Simulation summary

Formula; Symmetry; System; Method; Remark; Highest-frequency Γ mode without LO–TO splitting [cm-1]
V2MoMn; F-43m; -; PBEsol; without LO-TO splitting; 308
InGa3PSb2As; Pmm2; -; LDA; without LO-TO splitting; 317
orthorhombic Co2TaTiSi2; No. 38; -3.6% biaxial strain parallel to (010); PET-OMat-S (machine-learned potential); without LO-TO splitting; 416
cubic AuLaNaP; No. 216; -; PET-OMat-S (machine-learned potential); without LO-TO splitting; 170
hexagonal LuCaS2; No. 194; -; PET-OMAD-S (machine-learned potential); without LO-TO splitting; 282
tetragonal ordered Cs1.5Rb0.5S; No. 115; at 0.5 GPa; LDA; without LO-TO splitting; 193
monoclinic ordered Ba0.5Sr0.5Bi5; No. 12; [010], [100] shear strain component = +4.5%; PET-OMat-S (machine-learned potential); "doubtful: it relaxed to a cell whose proportions differ from the given one's by over 8%; without LO-TO splitting"; 98
monoclinic ZrSeTe; No. 12; uniaxial [100] strain of -0.8%; r²SCAN+rVV10; without LO-TO splitting; 237